{"formula": "reduced-density amorphous InGaZnO4 (ρ = 5.24 g cm⁻³)", "case": "O atom (bonded to 1 In and 2 Ga; 2.81 Å from the defect) at an O vacancy holding one H (charge -1; as H on metal; the missing O was bonded to 2 Ga and 1 Zn; nearest metals Ga at 1.8 Å, Ga at 1.9 Å, Zn at 2.4 Å, Zn at 3.1 Å and Zn at 3.3 Å)", "xc": "HSE06 on r2SCAN geometries", "remark": "such values missed their lab check; a learned potential made the glass; metals trap two of the electrons, and in HSE06 such forms are almost never as stable as charge +1", "quadrupole coupling C_Q of ¹⁷O [MHz]": 7.14}